Simulation summary

Compound	Theory	Remark	Migration barrier of the pair of substitutional S and a vacancy on Cu sites (along [1-10]) [eV]	Migration barrier of the pair of substitutional S and a vacancy on Cu sites (along [11-2]) [eV]	Migration barrier of the S interstitial or interstitialcy (along [1-10]) [eV]	Migration barrier of the S interstitial or interstitialcy (along [11-2]) [eV]
migration of S along a Σ3 [1-10](111) symmetric tilt grain boundary in fcc-Cu	r²SCAN	this method missed its lab check	0.75	0.75	0.43	0.43